hydroxylated α-Al2O3(0001), with 15.3 bridging OH per nm², reaction O-H* + Sb(NMe2)3 → O-Sb(NMe2)2* + HNMe2 (first ligand exchange), 1.37 nm² cell
functional: HSE06-D3(BJ)//r2SCAN+rVV10
remark: not checked against measurements; includes a rearrangement after desorption
desorption energy of the gaseous product: -0.46 eV

OH-covered bixbyite Y2O3(111), bridging OH site density 3.1 per nm², reaction O-H* + O-Y(C5H5)2* → (O)2Y(C5H5)* + CpH (later ligand exchange; following O-H* + YCp3 → O-Y(C5H5)2* + CpH; the grafted Y is bonded to one O and one OH of the surface), 1.94 nm² supercell
functional: ωB97M-V//r2SCAN+rVV10
remark: not checked against measurements; includes a rearrangement after desorption
desorption energy of the gaseous product: -0.15 eV

adsorbate-free GaP(110), etch step *PH2 + *PH → *P + PH3(g) (PH3 forming from PH2 and a neighbouring PH; once the site has reacted with 3 HF), cell area 1.25 nm²
functional: rev-vdW-DF2//r2SCAN+rVV10
remark: not checked against measurements; a better way to the gas may need less; the product's form varies between like surfaces
desorption energy of the gaseous product: 1.23 eV

H-covered GaN(0001), with one Sc atom in the nearest like top site that isn't bonded to the site, reaction H* + H* → H2(g) (recombinative desorption) at two neighbouring top atoms (Ga-H and Ga-H), H on 3 of every 4 surface atoms, 1.05 nm² slab cell
functional: HSE06-D3(BJ)//r2SCAN+rVV10
remark: not checked against measurements; includes a rearrangement after desorption
desorption energy of the gaseous product: -0.67 eV

monoclinic ZrO2(-111) bearing 4.5 bridging OH per nm² (hydroxylated), reaction O-Zr(NEt2)3* + H2O → O-Zr(NEt2)2(OH)* + HNEt2 (co-reactant's ligand exchange; following O-H* + Zr(NEt2)4 → O-Zr(NEt2)3* + HNEt2; the grafted Zr is bonded to two O of the surface), cell area 1.33 nm²
functional: r2SCAN+rVV10
remark: not checked against measurements; includes a rearrangement after desorption; other bonds change too
desorption energy of the gaseous product: -0.06 eV

InF3(01-12), ligand transfer F* + BBr3 → Br* + BFBr2, which hands Br to a top In atom (originally bonded to 6 F), 1.17 nm² cell
functional: ωB97M-V//r2SCAN+rVV10
remark: not checked against measurements; includes a rearrangement after desorption
desorption energy of the gaseous product: 0.09 eV

Ge(100)-(2×1):H with one H per dimer atom, etch step (*Ge)2(*GeH)GeH + Br(g) → (*Ge)2(*GeH)Ge• + HBr(g) (Br• taking H), cell area 1.28 nm²
functional: rev-vdW-DF2//r2SCAN+rVV10
remark: not checked against measurements; the path is probably at a poor site
desorption energy of the gaseous product: 0.29 eV

slab of Si0.5Ge0.5(100) with OH and H bonded to the Si and Ge atoms of each dimer, respectively, on alternating sides of the row, etch step (*GeH)(*Si)2Si(OH) + HF(g) + H2O(g) → (*GeH)(*Si)SiF(OH) + *SiH + H2O(g) (HF breaking the Si-Si back bond, with H2O as the proton's relay), scission of the 2.35 Å bond at the Si center initially coordinated by one O (1.66 Å), two Si (2.35, 2.36 Å) and one Ge (2.47 Å), 1.22 nm² cell
functional: r2SCAN+rVV10
remark: not checked against measurements; a better way to the gas may need less; one random arrangement of the alloy; other bonds change too
desorption energy of the gaseous product: 0.48 eV

α-cristobalite SiO2(101) with 4.9 single silanols per nm², reaction O-H* + ZrCp(NMe2)3 → O-Zr(NMe2)3* + CpH (first ligand exchange), 1.63 nm² cell
functional: r2SCAN+rVV10
remark: not checked against measurements; includes a rearrangement after desorption; other bonds change too
desorption energy of the gaseous product: -0.51 eV

Ti(0001) with a terrace I coverage of 3.4 nm⁻², etch step *TiI + *I → TiI2(g) (the Ti is an adatom, and takes I from the terrace), 1.19 nm² supercell
functional: r2SCAN+rVV10
remark: not checked against measurements; r2SCAN+rVV10's magnetism here may be an artefact; the open-shell product is less sure; the product is barely a minimum
desorption energy of the gaseous product: 4.97 eV

RuAl(110) with a terrace Br coverage of 1.0 nm⁻², etch step *Ru + *Br → RuBr(g) (the Ru is an adatom, and takes Br from the terrace), 1.00 nm² supercell
functional: r2SCAN+rVV10
remark: not checked against measurements; its electronic state is in doubt; r2SCAN+rVV10's magnetism here may be an artefact; the open-shell product is less sure
desorption energy of the gaseous product: 5.36 eV

AlN(10-10) terminated by Al–NH2 and N–H groups (one per surface Al and N, respectively), reaction N-AlMeCl* + H → N-AlMe* + HCl (ligand's removal by a hydrogen atom; following N-H* + AlMe2Cl → N-AlMeCl* + CH4; the grafted Al is bonded to one N and one NH2 of the surface), cell area 0.93 nm²
functional: HSE06-D3(BJ)//r2SCAN+rVV10
remark: not checked against measurements; includes a rearrangement after desorption
desorption energy of the gaseous product: -0.36 eV

Nb(110) with a terrace F coverage of 0.8 nm⁻², etch step *NbF3 + *F → NbF4(g) (the Nb is an adatom, and takes F from the terrace), 1.23 nm² supercell
functional: r2SCAN+rVV10
remark: not checked against measurements; the open-shell product is less sure
desorption energy of the gaseous product: 3.81 eV

NH2/NH-terminated β-Si3N4(0001) (6.0 NH2/nm², 6.0 NH/nm²), etch step (*N)2(*NH)SiCl + HF(g) + H2O(g) → (*N)2SiClF···*NH2 + H2O(g) (HF adding across the Si-N back bond (to *NH), with H2O as the proton's relay), cell area 1.50 nm²
functional: HSE06-D3(BJ)//r2SCAN+rVV10 with a CCSD(T) cluster correction
remark: not checked against measurements; includes a rearrangement after desorption; other bonds change too
desorption energy of the gaseous product: -1.13 eV

clean bixbyite In2O3(111) surface, etch step *OH + *OH → *O + H2O(g) (H2O forming from OH and a neighbouring OH; once the site has reacted with 2 HBr), cell area 1.78 nm²
functional: rev-vdW-DF2//r2SCAN+rVV10
remark: not checked against measurements; a better way to the gas may need less; the product is barely a minimum
desorption energy of the gaseous product: 1.12 eV

amorphous InGaZnO4 with 6.9 OH per nm², etch step *Zn + *OH + HF(g) → *Zn-F + H2O(g) (HF turning OH into H2O, with its F going to Zn), 1.16 nm² cell
functional: RPBE//r2SCAN+rVV10
remark: not checked against measurements; a better way to the gas may need less; one patch of a glass that a learned potential made; the surface is metastable, as it has a lower form
desorption energy of the gaseous product: 0.94 eV

Al0.5Ga0.5N(0001) otherwise covered with H, reaction NH2* + H* → NH3(g) (recombinative desorption) at two neighbouring top atoms (Ga-NH2 and Ga-H), θ(H) = 3/4 of atop sites, 1.02 nm² surface cell
functional: RPBE//r2SCAN+rVV10
remark: not checked against measurements; one random arrangement of the alloy; the surface rearranged as it relaxed
desorption energy of the gaseous product: 1.30 eV

Si(100)-(2×1):H, one H per surface dimer atom, reaction Si-H* + NiCp2 → Si-Ni(C5H5)* + CpH (ligand exchange on a hydrogen-ended surface), 1.18 nm² supercell
functional: RPBE//r2SCAN+rVV10
remark: not checked against measurements; includes a rearrangement after desorption
desorption energy of the gaseous product: -0.83 eV

NH2/OH/NH-terminated a-Si2N2O (1.7, 3.4 and 3.4 groups/nm², respectively), etch step (*N)(*O)2SiF + HF(g) + H2O(g) → (*N)(*O)SiF2 + *OH + H2O(g) (HF breaking the Si-O back bond, with H2O as the proton's relay), reactive Si (initial bond lengths to F, O, O, N of 1.59, 1.62, 1.62, 1.70 Å), scission of the 1.62 Å bond, 1.18 nm² supercell
functional: rev-vdW-DF2//r2SCAN+rVV10
remark: not checked against measurements; a better way to the gas may need less; its edge-sharing tetrahedra may be unusually reactive; one patch of a glass that a learned potential made; one site of one small amorphous model; the surface is metastable, as it has a lower form
desorption energy of the gaseous product: 0.57 eV